DFT results

We ran r2SCAN + T-matrix on V_O in zincite (zinc monoxide) (q = +2) (remark: not checked against measurements; the defect's scattering is probably a little low; a charged defect's resonance can depend on the cell's size; a lower structure may have been missed; this charge state may not be the stable one) and found that its lowest resonance frequency in phonon scattering from the phase shifts, including broad resonances is 2.2 THz.